Q: What does r2SCAN give for orthorhombic ScGaAl2N4 (Cmmm) (at p = 4 GPa)?
A: The lattice constant a is 5.925 Å, the lattice constant b is 8.383 Å, the lattice constant c is 2.986 Å, the density is 5.031 g/cm³, the mean distance to the nearest neighbour is 2.078 Å and the shortest distance from Ga to its first shell of neighbours is 2.051 Å.